First-principles data

amorphous oxide of Ga and Zn in the atomic ratio 2:1, Ga atom (bonded to 4 O at 1.84 to 1.87 Å), defect-free, quenched sample 8
functional: LAK on r2SCAN geometries
remark: such values missed their lab check; a learned potential made the glass
⁷¹Ga quadrupolar coupling constant C_Q: 13.8 MHz

Ga$_2$O$_3$ with an amorphous structure, Ga atom (bonded to 5 O; 1.99 Å from the defect) at an O vacancy (charge +2; the missing O was bonded to 3 Ga; nearest metals Ga at 1.4 Å, Ga at 2.0 Å, Ga at 2.3 Å, Ga at 2.7 Å and Ga at 3.3 Å)
functional: HSE06 on r2SCAN geometries
remark: such values missed their lab check; a learned potential made the glass
⁷¹Ga quadrupolar coupling constant C_Q: -16.9 MHz

amorphous InGaZnO_x (In/Ga/Zn molar ratio 1/2/1), Ga atom (bonded to 5 O at 1.84 to 2.04 Å), defect-free, quenched sample 5
functional: LAK on r2SCAN geometries
remark: such values missed their lab check; a learned potential made the glass
⁷¹Ga quadrupolar coupling constant C_Q: -15.9 MHz

amorphous In-Ga-Zn oxide (In:Ga:Zn = 3:2:1), Ga atom (bonded to 3 O and 1 H; to 4 O without the defect; 1.79 Å from the defect) at an O vacancy holding one H (charge +1; as H on metal; the missing O was bonded to 2 In and 2 Ga; nearest metals Ga at 1.8 Å, Ga at 2.1 Å, In at 2.5 Å, In at 2.6 Å and In at 3.6 Å)
functional: LAK on r2SCAN geometries
remark: such values missed their lab check; a learned potential made the glass
⁷¹Ga quadrupolar coupling constant C_Q: -36.2 MHz

amorphous oxide of In and Ga in the atomic ratio 1:5, Ga atom (bonded to 5 O; 3.67 Å from the defect) at an O vacancy holding two H (charge +2; as one H on metal and a hydroxyl; the missing O was bonded to 3 Ga; nearest metals Ga at 1.9 Å, Ga at 2.2 Å, Ga at 2.3 Å, In at 3.5 Å and Ga at 3.7 Å)
functional: HSE06 on r2SCAN geometries
remark: such values missed their lab check; a learned potential made the glass
⁷¹Ga quadrupolar coupling constant C_Q: 22.0 MHz

amorphous InGaZnO_x (In/Ga/Zn molar ratio 1/4/1), Ga atom (bonded to 4 O at 1.81 to 1.88 Å), defect-free, quenched sample 3
functional: r2SCAN with semicore states
remark: such values missed their lab check; a learned potential made the glass; the sign means little, as η is near 1
⁷¹Ga quadrupolar coupling constant C_Q: 17.1 MHz

amorphous oxide of Ga and Zn in the atomic ratio 1:1, Ga atom (bonded to 4 O; 2.92 Å from the defect) at an O vacancy with one H 2.4 Å away (charge -1; as H on metal; the missing O was bonded to 1 Ga and 2 Zn; the metals nearest to the vacant site are Ga at 1.4 Å, Zn at 1.6 Å, Zn at 1.7 Å, Ga at 3.3 Å and Ga at 3.4 Å)
functional: r2SCAN
remark: such values missed their lab check; a learned potential made the glass; metals trap two of the electrons
⁷¹Ga quadrupolar coupling constant C_Q: -15.1 MHz
EFG tensor asymmetry: 0.31

amorphous oxide of Ga and Zn in the atomic ratio 5:1, Ga atom (bonded to 5 O; 3.53 Å from the defect) at an O vacancy holding two H (charge +2; as one H on metal and a hydroxyl; the missing O was bonded to 3 Ga; nearest metals Ga at 1.8 Å, Ga at 2.0 Å, Ga at 2.2 Å, Ga at 3.1 Å and Zn at 3.6 Å)
functional: LAK on r2SCAN geometries
remark: such values missed their lab check; a learned potential made the glass
⁷¹Ga quadrupolar coupling constant C_Q: 11.7 MHz

amorphous Ga-Zn oxide (Ga:Zn = 1:2), Ga atom (bonded to 5 O at 1.81 to 2.21 Å), defect-free, quenched sample 7
functional: r2SCAN with semicore states
remark: such values missed their lab check; a learned potential made the glass
⁷¹Ga quadrupolar coupling constant C_Q: 25.1 MHz

amorphous oxide of In and Ga in the atomic ratio 1:2, Ga atom (bonded to 4 O; 3.42 Å from the defect) at an O vacancy holding two H (charge 0; as two H on metals; the missing O was bonded to 2 In and 1 Ga; nearest metals Ga at 1.9 Å, Ga at 2.7 Å, In at 2.9 Å, Ga at 3.2 Å and In at 3.3 Å)
functional: HSE06 on r2SCAN geometries
remark: such values missed their lab check; a learned potential made the glass
⁷¹Ga quadrupolar coupling constant C_Q: -13.1 MHz

amorphous InGaZnO_x (In/Ga/Zn molar ratio 2/3/1), Ga atom (neighbours O at 1.86, 1.90, 1.91 and 1.99 Å; H at 1.63 Å; nearest metal Ga at 3.00 Å; 1.63 Å from the defect) at an O vacancy with one H 2.9 Å away (charge -1; as H on metal; the missing O was bonded to 2 In and 2 Ga; the metals nearest to the vacant site are Zn at 0.9 Å, In at 2.2 Å, In at 2.4 Å, Ga at 2.6 Å and Zn at 3.4 Å)
functional: HSE06 on r2SCAN geometries
remark: such values missed their lab check; a learned potential made the glass; metals trap two of the electrons, and in HSE06 such forms are almost never as stable as charge +1
⁷¹Ga quadrupolar coupling constant C_Q: 11.4 MHz
EFG tensor asymmetry: 0.82

amorphous oxide of Ga and Zn in the atomic ratio 1:5, Ga atom (bonded to 4 O; 3.50 Å from the defect) at interstitial H (charge -1; as H on metal; nearest metals Zn at 1.6 Å, Zn at 1.8 Å, Zn at 3.1 Å, Zn at 3.2 Å and Ga at 3.3 Å)
functional: HSE06 on r2SCAN geometries
remark: such values missed their lab check; a learned potential made the glass; usually not the lowest form at this charge
⁷¹Ga quadrupolar coupling constant C_Q: -10.5 MHz